Simulation summary

1. InGaZnO4 (amorphous, quench rate = 3 K/ps), O atom (bonded to 2 Ga and 2 Zn; 2.41 Å from the defect) at interstitial H (charge -1; as H on metal; nearest metals Ga at 1.6 Å, Zn at 2.0 Å, Zn at 2.4 Å, Ga at 3.1 Å and Zn at 3.1 Å): r²SCAN (remark: such values missed their lab check; a learned potential made the glass; usually not the lowest form at this charge) quadrupole coupling C_Q of ¹⁷O 5.07 MHz, field-gradient asymmetry η 0.61
2. α-alumina, (Mg(Al)–v(Al)) defect complex, charge -1, spin 1/2, about C1 symmetry, nucleus: O with 4 Al at 1.85 to 2.08 Å, 2.28 Å from the atom with the most spin: r2SCAN on HSE06 geometries (remark: the ground state is unsure; in a test radical the isotropic part was over 25% off the all-electron value) isotropic ¹⁷O hyperfine coupling a -39.6 MHz, axial ¹⁷O hyperfine coupling b (A∥ = a + 2b) -25.2 MHz
3. perovskite CaTiO3 with 1 Ca for Ti and 1 O vacancy in 8 formula units, lowest arrangement found, stress-free, space group P1, pseudocubic axes a ≤ b ≤ c: PBEsol (remark: the same calculation in PBEsol on the r2SCAN+rVV10 structure missed its lab check) optical permittivity along a 5.48, optical permittivity along b 5.30, optical permittivity along c 5.40
4. adsorbate-free W(110), Si atom (bonded to 3 H and N, and to 2 W of the surface) of intact adsorbed trisilylamine, coverage 0.88 per nm²: PBEsol ΔSCF on r2SCAN+rVV10 geometries (remark: not checked against measurements; partly dissociated, with a bond stretched by over 18%; at best metastable, as a reacted form is lower) core-level Si 2p3/2 binding-energy shift (relative to Si bonded to 3 H and N in gaseous SiH3(NSi2H6), after adding the adsorbate-free surface's work function) -1.69 eV
5. HF on Al-terminated theta-phase CuAl2(001) with a preadsorbed fluorine density of 10.9 × 10¹⁴ atoms/cm², 1.46 nm² cell: r2SCAN+rVV10//rev-vdW-DF2 (remark: the same calculation in rev-vdW-DF2 missed its lab check on clean surfaces; the surface itself rearranges; the layer rearranges into a lower form than its reference; the layer has a lower arrangement that the search missed; the search may have missed a lower arrangement of the layer; may include a further rebuilding of the surface) adsorption energy (negative if bound) -1.08 eV
6. GaF3(01-12) (5-fold-coordinated site), ligand transfer F* + SiCl4 → Cl* + SiFCl3, which hands Cl to a top Ga atom (originally bonded to 5 F), 2.01 nm² cell: transition-state theory on RPBE//r2SCAN+rVV10 (remark: r2SCAN+rVV10 missed its lab check on barriers; this method's largest rise lies between other states) log10 of the rate of crossing the barrier in s⁻¹ (from the gas at 1 Torr, per free site, 150 °C) -11.9, log10 of the rate of crossing the barrier in s⁻¹ (from the gas at 1 Torr, per free site, 250 °C) -9.6, log10 of the rate of crossing the barrier in s⁻¹ (from the gas at 1 Torr, per free site, 350 °C) -7.9
7. reaction Ni(CO)4(g) + Al(CH3)3(g) → NiAl(s) + 3/2 C2H6(g) + 4 CO(g): CCSD(T) with measured sublimation enthalpies and rev-vdW-DF2's formation energy of the solid reaction enthalpy at 298 K -0.20 eV
8. bixbyite indium oxide (Ia-3), Au(In), charge 0, on the In site with 6 O at 2.13 to 2.23 Å, atom: In with 6 O at 2.05 to 2.25 Å, 3.9 Å from the defect: PBEsol ΔSCF on r2SCAN geometries (remark: such values missed their lab check, which had only other elements) core-level In 3d binding-energy shift (relative to the same site in the perfect crystal) -0.19 eV, core-level In 3d binding-energy shift (relative to the mean over In's sites in the perfect crystal) -0.18 eV
9. RuO(chd)* → RuO* + chd* on the Ru(10-15) surface, chd: 1,3-cyclohexadiene: r2SCAN+rVV10//rev-vdW-DF2 (remark: this method puts whole depositions too far uphill) reaction energy (each species adsorbed separately) -0.43 eV
10. reaction of adsorbed NH3 with adsorbed F to form adsorbed NH2 and adsorbed HF on the Si-terminated (111) facet of CoSi2: RPBE//rev-vdW-DF2 (remark: a lower minimum lies just before the saddle) activation barrier from the separately adsorbed reactants 1.20 eV
11. the gas-phase dissociation Zn(SH) → Zn + SH: B2GP-PLYP-D3(BJ)//ωB97X-D3(BJ) (remark: not checked against measurements) bond dissociation energy at 0 K 1.20 eV
12. CaNi2P2 (I4/mmm): PBEsol + Boltzmann transport (remark: the same calculation in r2SCAN missed its lab check) phonon-limited resistivity at 673 K (along a) 40.2 μΩ cm, phonon-limited resistivity at 673 K (along c) 20.7 μΩ cm, phonon-limited resistivity at 673 K (averaged over directions) 30.6 μΩ cm
13. gaseous 1,1-dimethylhydrazine (Me2NNH2), N atom (bonded to N and 2 C), isolated molecule: RPBE ΔSCF on r2SCAN+rVV10 geometries core-level N 1s binding energy (from the vacuum level, calibrated to one measured line) 405.53 eV, core-level N 1s binding-energy shift (relative to N bonded to 3 H in gaseous NH3) 0.01 eV
14. a-HfO2 on a-SiO2 (model 2), Hf atom (bonded to 7 O at 2.04 to 2.36 Å; 5.4 Å into the amorphous HfO2 from the interface) in a stack: HSE06 (remark: one small model of the interface) intrinsic-atomic-orbital (IAO) charge of Hf (ground state) 1.57 e
15. the gas-phase dissociative electron attachment e⁻ + ReCl → Re + Cl⁻: B2GP-PLYP-D3(BJ)//ωB97X-D3(BJ) (remark: not checked against measurements; includes a large, rough spin-orbit shift; a ground state's spin is unsure) thermochemical threshold energy at 0 K -0.17 eV
16. SiO2 (amorphous, low density), one Ar atom, at one cell's lowest site, centred 3.52 Å from the nearest atom of the undisturbed glass, closest contact Ar to O 3.52 Å, at rest: r2SCAN+rVV10 (remark: the glass is a bond-switching model) Bader charge of Ar 0.00 e, largest displacement of an atom of the glass 0.01 Å, strain energy of the glass 0.00 eV
17. gas-phase dissociative electron attachment e⁻ + ZnEt(SMe) → Zn(SMe) + C2H5⁻: B2GP-PLYP-D3(BJ)//ωB97X-D3(BJ) (remark: not checked against measurements) thermochemical threshold energy at 0 K 3.11 eV
18. aqueous conversion of [RuF5(H2O)]²⁻ (octahedral, doublet) to [RuF5]²⁻ (square pyramidal, quartet), balanced by liquid water: r2SCAN-D4/SMD//B3LYP-D4 with no outer waters (remark: not checked against measurements) standard Gibbs energy change at 25 °C 22.3 kJ/mol
19. gaseous [Sc(SH)3]2: PBE0-D3(BJ) dipole moment 0.62 D, HOMO energy -7.59 eV, calculated HOMO-LUMO gap 4.50 eV, zero-point energy 151.2 kJ/mol, standard entropy at 298 K 544 J/(mol K), harmonic wavenumber of the strongest infrared band 455 cm-1
20. electron-impact ion-pair formation from gas-phase ZnF2 giving ZnF⁺ and F⁻: B2GP-PLYP-D3(BJ)//ωB97X-D3(BJ) (remark: not checked against measurements) thermochemical threshold energy at 0 K 11.16 eV
21. gaseous MoF5(SH), name: pentafluoro(sulfanyl)molybdenum: ωB97M-V without VV10//ωB97X-D3(BJ) dipole moment 2.25 D
22. addition MoOCl4(g) + SiH2Cl2(g) → Mo(SiH2ClO)Cl5(g): ωB97M-V//ωB97X-D3(BJ) (remark: not checked against measurements) reaction enthalpy at 298 K 66.3 kJ/mol, Gibbs energy of reaction at 100 °C and 1 bar 126.2 kJ/mol, Gibbs energy of reaction at 200 °C and 1 bar 143.5 kJ/mol, Gibbs energy of reaction at 300 °C and 1 bar 160.7 kJ/mol, Gibbs energy of reaction at 400 °C and 1 bar 177.8 kJ/mol
23. the reaction Al(CH3CH(CH2)CH3)3I* → Al(CH3CH(CH2)CH3)2I* + CH3CH(CH2)CH3* on Al-terminated Al3Ta(110): rev-vdW-DF2 (remark: this method missed its lab check; only an estimate, as no saddle converged) activation barrier from the adsorbed reactant 0.53 eV
24. Re(0001) with its terrace covered by 1.0 O per nm², etch step *ReO2 + *O → ReO3(g) (the Re is an adatom, and takes O from the terrace), 1.05 nm² cell: r2SCAN+rVV10 Bader charge of the reacting O atom at the transition state -1.10 e